Computed values

With LAK on r2SCAN geometries, we obtain for an O atom (bonded to 1 In and 2 Ga; 2.79 Å from the defect) at an O vacancy holding two H (charge +2; as one H on metal and a hydroxyl; the missing O was bonded to 2 In and 1 Ga; nearest metals Ga at 1.8 Å, In at 2.3 Å, In at 2.4 Å, Ga at 3.2 Å and In at 3.4 Å) in amorphous InGaZnO4 with a low mass density of 5.24 g cm⁻³ (remark: such values missed their lab check; a learned potential made the glass) a C_Q (e²qQ/h) of ¹⁷O of 4.70 MHz. Calculations on the reaction CHCCHC* → CHCCC* + H* on Al-terminated θ-CuAl2(001) with harmonic transition-state theory on RPBE//rev-vdW-DF2 (remark: the surface itself rearranges) yield a log10 k_f(200 °C) in s⁻¹ of 2.6, a log10 k_f(300 °C) in s⁻¹ of 4.6 and a log10 k_f(400 °C) in s⁻¹ of 5.9. With transition-state theory on rev-vdW-DF2//r2SCAN+rVV10, we obtain for the reaction AlH3(NMe3) → AlH2(NMe3)* + H* (AlH3(NMe3) = trihydrido(trimethylamine)aluminium) on bare ruthenium(0001) (1.01 nm² surface unit cell, gas-phase pressure of 10 Pa) (remark: this method missed its lab check on sticking probabilities) an Arrhenius parameter E_a for the rate constant from the adsorbed state at 250 °C of 0.08 eV, a log10 of the first-order rate constant for reaction of the adsorbed species, in s⁻¹, at 250 °C of 12.9, a decadic logarithm of the reverse reaction rate constant, k in s⁻¹, at 250 °C of 12.7 and a log10 of the reactive uptake coefficient at 250 °C of 0.0. Calculations on a free-standing (101) slab of polar orthorhombic (Pca21) HfO2 with 8 cation layers (in-plane lattice biaxially strained by +3%, c is the polar axis, negative face decorated with H⁺ and positive face with OH⁻, each at 1 per 39 Å²) with PBEsol on r2SCAN+rVV10 geometries (remark: not checked against measurements; sensitive to the arrangement of H) yield an E_vac at the face with positive polarisation charge referenced to E_vac at the face with negative polarisation charge of 1.56 eV. Calculations on an O atom (of a hydroxyl; neighbours In at 2.18 Å (which has 6 O), Zn at 2.20 Å (6 O), In at 2.25 Å (6 O); H at 0.978 Å; 0.98 Å from the defect) at interstitial H (charge +1; as a hydroxyl; nearest metals In at 2.6 Å, Zn at 2.6 Å, In at 2.6 Å, In at 2.6 Å and In at 2.7 Å) in amorphous In-Ga-Zn oxide (In:Ga:Zn = 5:1:3) with r²SCAN (remark: such values missed their lab check; a learned potential made the glass) yield a C_Q (e²qQ/h) of ¹⁷O of -5.01 MHz and an asymmetry parameter of the nuclear quadrupole interaction of 0.16. With optB88-vdW//rev-vdW-DF2, we obtain for the surface reaction Ti(CH3CH(CH3)OH)(NH)(ads) → Ti(NH)(ads) + CH3CH(CH3)OH(ads) on TiN(100) with mixed N/Ti termination (remark: this method puts whole depositions too far uphill) a ΔE of reaction with adsorbates at infinite separation of 0.71 eV. Calculations on an excess Cu atom in non-crystalline Ga2O3 (charge state q = +2, electron chemical potential at midgap, average over the cells' most stable sites) with r²SCAN (remark: not checked against measurements; a learned potential made the glass; the glass settled further in some cells) yield an E_sol vs. bulk Cu of -0.81 eV and a solution energy relative to a free Cu atom of -4.71 eV. With HSE, we obtain for V substituting for S in a free-standing 2H-WS2 monolayer (remark: such sites, shapes and spins missed their lab check) a nearest-neighbor distance of the V atom (to W) in the -1 charge state of 2.65 Å and a Bader charge on V (q = -1) of 0.89 e. Calculations on gaseous PCl2(OtBu) (name: (tert-butoxy)dichlorophosphine) with ωB97M-V//ωB97X-D3(BJ) yield a weight of Cl-centered 3p orbitals in the vertical-ionization hole orbital of 41 %, a weight of P-centered 3p orbitals in the vertical-ionization hole orbital of 28 %, a weight of P-centered 3s orbitals in the vertical-ionization hole orbital of 19 %, a weight of O-centered 2p orbitals in the vertical-ionization hole orbital of 5 % and an RMS radius of the orbital vacated by vertical ionization of 1.9 Å. With PBE0-D3(BJ)//ωB97X-D3(BJ), we obtain for gaseous CrBr2 (name: chromium dibromide) (remark: not checked against measurements) a vertical IP of 9.45 eV, an ionization energy (adiabatic) of 9.35 eV, an E(neutral) − E(anion) with both at the neutral equilibrium geometry of 2.42 eV and an adiabatic electron affinity E_ea of 2.76 eV. With B2GP-PLYP-D3(BJ)//ωB97X-D3(BJ), we obtain for the gas-phase ion-pair formation e⁻ + Ta(OEt)2 → Ta(OEt)⁺ + OEt⁻ + e⁻ (remark: not checked against measurements; a ground state's spin is unsure) a thermochemical threshold E_th(0 K) of 10.38 eV. Calculations on an As_O center in MgO (magnesium oxide) (space group Fm-3m, #225) (defect charge of -1) with r²SCAN yield an As displacement from the ideal lattice site of 0.00 Å. Calculations on F on O's site next to N on O's site in cubic Y2O3 (space group Ia-3) (in its lowest form at each charge) with DD-r2SCAN (remark: its two charges lie on unlike sites or axes; not checked against measurements) yield a trap level E_t − E_v (+1/0) of 2.97 eV, a pressure coefficient of ε(+1/0) − E_V of -1 meV/GPa and a ∂(E_CBM − ε(+1/0))/∂P of 30 meV/GPa. With RPBE at r2SCAN's lattice, we obtain for a P_O center in α-alumina (C2-symmetric defect with net charge -1) a mean P–Al distance (defect P to 4 Al neighbours) of 2.119 Å. Calculations on an O atom (bonded to 2 In and 2 Zn; 3.71 Å from the defect) at interstitial H (charge +1; as a hydroxyl; nearest metals Ga at 2.3 Å, Ga at 2.5 Å, Zn at 2.7 Å, Ga at 3.3 Å and In at 3.3 Å) in amorphous multicomponent oxide with In, Ga and Zn cations in a mole ratio of 2:1:2 with r²SCAN (remark: such values missed their lab check; a learned potential made the glass; includes a lasting rearrangement of the glass) yield a C_Q (e²qQ/h) of ¹⁷O of -1.73 MHz and an asymmetry parameter of the nuclear quadrupole interaction of 0.36. Calculations on the reaction Si-CH3 + NH3 → Si-NH2 + CH4 of one molecule with one Si-CH3 bond in OSG (SiCOH) with two methyl groups per three Si atoms (modeled as Si27C18O45H54) (at the bond with the most stable TS found) with rev-vdW-DF2 on r2SCAN+rVV10 geometries (remark: barely checked against measurements; the glass is a bond-switching model; probably about 0.2 eV too low, to judge by coupled cluster on molecules) yield an E_TS − E(lowest state of the molecule beside the bond) of 1.36 eV. With ωB97M-V without VV10//ωB97X-D3(BJ), we obtain for gaseous PtCl4 (name: platinum tetrachloride) a total dipole moment of 0.00 D. With rev-vdW-DF2//r2SCAN+rVV10, we obtain for the reaction [C4H7O2]* + HfCl4 → Cl* + [C4H7O2]HfCl3 at a full inhibitor layer of butanoic acid (bound by nPrCOOH + NH2* → C4H7O2* + NH3; 4.3 per nm²) on non-crystalline Si3N4 with 4.3 surface NH2 and 4.3 surface NH per square nanometer (A = 1.16 nm² per cell) (remark: not checked against measurements; its edge-sharing tetrahedra may be unusually reactive; one patch of a glass that a learned potential made; the slab has a lower form) an energy of the adsorbed products relative to the separated reactants of 0.65 eV. Calculations on vacancy-mediated aluminum diffusion on the iridium sublattice in fcc iridium (space group Fm-3m, #225) (path: the lowest for long-range travel) with GGA-PBEsol (remark: this method missed its lab check) yield a minimum eigenvalue of ΔP_ij = P_ij(saddle) − ⟨P_ij(ground state)⟩, averaged over orientations, P being the elastic dipole tensor (positive for expansion) of -2.4 eV, a middle eigenvalue of ΔP = P_saddle − ⟨P_ground state⟩, with ⟨ ⟩ the average over orientations (positive for lattice expansion) of 2.8 eV and a largest eigenvalue of ΔP_ij = P_ij(saddle) − ⟨P_ij(ground state)⟩ averaged over orientations (positive for lattice expansion) of 15.2 eV. With rev-vdW-DF2, we obtain for the band of the symmetric C-H stretch of CH3 bonded to N (4 modes per cell) at the reacting site after the step O-H* + HfCp(NMe2)3 → O-Hf(C5H5)(NMe2)2* + HNMe2 on hydroxylated (101) face of α-cristobalite SiO2 with 4.9 OH nm⁻² present as single silanols (in-plane cell area of 1.6 nm²) (remark: not checked against measurements; the product may have lower forms) an infrared intensity I_⊥ (per cell, field perpendicular to the surface plane) of 45 km/mol. Calculations on wurtzite AlN co-doped with Mg (16.7% of cation sites) and Ti (16.7% of cation sites) ((0001) thin film under +3% biaxial strain, one quasirandom Al32Mg8Ti8N48 supercell) with r2SCAN+rVV10 (remark: not checked against measurements) yield a c-axis longitudinal acoustic velocity with piezoelectric stiffening of 8.49 km/s. With r²SCAN, we obtain for a Ga atom (bonded to 5 O; 3.38 Å from the defect) at interstitial H (charge -1; as a hydroxyl; nearest metals Ga at 2.5 Å, In at 2.7 Å, In at 3.0 Å, In at 3.0 Å and In at 3.3 Å) in amorphous multicomponent oxide with In, Ga and Zn cations in a mole ratio of 3:1:1 (remark: such values missed their lab check; a learned potential made the glass; it may ionize in a larger cell; metals trap two of the electrons, and in HSE06 such forms are almost never as stable as charge +1; includes a lasting rearrangement of the glass) a ⁷¹Ga C_Q of -11.5 MHz and an asymmetry parameter of the nuclear quadrupole interaction of 0.41. With r²SCAN, we obtain for the Al-terminated θ-CuAl2(110) / L12 Al3Sc(111) junction (bottom-up, matched 4:3 in-plane cells, ≤ 2.1% lattice strain, aligned close-packed directions) (remark: this method missed its lab check; an idealized interface) a work of adhesion between CuAl2 (bottom) and Al3Sc (top) of 1.95 J m-2. Calculations on the gas-phase dissociative electron attachment e⁻ + Nb(vinyl)F4 → NbF4 + C2H3⁻ with B2GP-PLYP-D3(BJ)//ωB97X-D3(BJ) (remark: not checked against measurements) yield a thermochemical threshold E_th(0 K) of 2.20 eV. Calculations on an F atom (bonded to 3 Cu of the surface; one of 2 alike) of reacted XeF2 (split into Xe (with no bond to the surface) and 2 × F (on Cu)) on clean (111) surface of copper (surface coverage 1.14 nm⁻²) with PBEsol ΔSCF on r2SCAN+rVV10 geometries (remark: its lab check passed, but had no case like this; other products may be lower) yield a F 1s core-level binding energy relative to E_F (calibrated against one experimental peak) of 683.15 eV. Calculations on an In atom (bonded to 5 O at 2.06 to 2.26 Å) in amorphous In-Ga-O with In:Ga = 2:1 (non-defective cell, melt-quench realization 2) with LAK on r2SCAN geometries (remark: such values missed their lab check, which had only other elements; a learned potential made the glass; the sign means little, as η is near 1) yield a nuclear quadrupole interaction constant C_Q(¹¹⁵In) of 286 MHz. Calculations on a free-standing (210) film of 5 cation layers cut from brookite (Pbca) TiO2 (indexed on a 9.2 × 5.4 × 5.1 Å cell, bare) with r2SCAN+rVV10 (remark: not checked against measurements) yield a ⟨q_Bader⟩ of cations in cation layer 1 (surface layer = 1, average of both faces) of 2.30 e, a ⟨q_Bader⟩ of cations in cation layer 2 (surface layer = 1, average of both faces) of 2.35 e and a ⟨q_Bader⟩ of cations in cation layer 3 (surface layer = 1, average of both faces) of 2.35 e. Calculations on a Zn atom (neighbours O at 1.97, 1.97 and 2.07 Å; H at 1.61 Å; nearest metal Zn at 2.63 Å; 1.61 Å from the defect) at interstitial H (charge -1; as H on metal; nearest metals Zn at 1.6 Å, Zn at 1.7 Å, In at 2.7 Å, Zn at 2.7 Å and In at 2.8 Å) in amorphous In-Zn-O with In:Zn = 1:3 with r²SCAN (remark: not checked against measurements; a learned potential made the glass; usually not the lowest form at this charge; without the cell's charged background, about 0.2 eV higher per unit of positive charge; with the core hole its sign may differ) yield an initial-state Zn 1s binding energy relative to the average for zinc in the defect-free film of 0.67 eV and an initial-state zinc 1s core-electron binding energy minus that of the same atom without the defect of 0.08 eV. With LAK on r2SCAN geometries, we obtain for Si3Ge (P-4m2) with Sb on 6.25% of the Ge sites (7.5×10²⁰ cm⁻³) (ordered alloy, periodic array of neutral dopants, at the undoped r2SCAN lattice, no spin-orbit coupling) (remark: the same calculation in HSE06 missed its lab check) a m*_opt (undoped host, rigid bands, same electron concentration) of 0.456 m₀ and an unscreened plasma frequency ħω_p (rigid-band model of the undoped host, same electron density) of 1.51 eV. Calculations on the oxidative attack of H2O2 on the Ga–Sb bond of the GaCl2(H2O)–SbH2 cluster model of GaSb in water (3 extra explicit H2O, [etchant] = 1 M, multistep oxidation pathway) with r2SCAN-D4/SMD//B3LYP-D4 (remark: this method missed its lab check; B3LYP-D4 and ωB97M-V disagree, so the saddle may be misplaced; the metal has fewer neighbors than in many solids, so may react far more easily than its film; the metal may hold too few waters; ωB97M-V's barriers on metals are below measured ones) yield a Δ‡G at 25 °C (greatest increase from the reactants or any preceding local minimum) of 48.8 kJ mol⁻¹ and a common logarithm of the transition-state theory (TST) rate per bond per second in 1 molar etchant at 25 °C of 4.2. With HSE06 (partly with r2SCAN force constants) + T-matrix and Boltzmann transport, we obtain for a Ni_i center in C (carbon) (space group Fd-3m, #227) (electrically neutral, 1x10^20 defects/cc) (remark: the same calculation in r2SCAN missed its lab check; from a small supercell, whose images affect the defect strongly; rough, as an atom is too loosely held to be harmonic) a mode-averaged phonon-defect scattering rate at 4 THz with only the interatomic force constants (IFCs) perturbed of 9.7 ns⁻¹, a mode-averaged phonon-defect scattering rate at 6 THz with only the interatomic force constants (IFCs) perturbed of 140 ns⁻¹, a mode-averaged phonon-defect scattering rate at 8 THz with only the interatomic force constants (IFCs) perturbed of 720 ns⁻¹, a mode-averaged phonon-defect scattering rate at 12 THz with only the interatomic force constants (IFCs) perturbed of 150 ns⁻¹, a mode-averaged phonon-defect scattering rate at 16 THz with only the interatomic force constants (IFCs) perturbed of 150 ns⁻¹ and a mode-averaged phonon-defect scattering rate at 24 THz with only the interatomic force constants (IFCs) perturbed of 170 ns⁻¹. With r²SCAN, we obtain for oxygen interstitial (O_i) in a-In-Ga-Zn-O with In:Ga:Zn = 2:1:1 (at a site where it rests at charge 0 as a peroxide ion, with O bonded to In at 2.19 Å, In at 2.19 Å, and O bonded to Zn at 1.94 Å, Zn at 2.04 Å, Fermi level at the conduction band minimum, against ½O2) (remark: a learned potential made the glass; not checked against measurements, and a related check on crystals missed; one site in one model) a defect formation energy, q = 0 of 0.73 eV and a defect formation energy, q = -2 of -0.85 eV.